Simulation summary

At the DFT (LDA) level, LiGaSeS (space group I212121) (remark: doubtful: it includes the strain energy of another functional's geometry) shows a formation energy referenced to the I$\bar{4}$2d phases of LiGaS$_{2}$ and LiGaSe$_{2}$ of 4.422 meV per atom.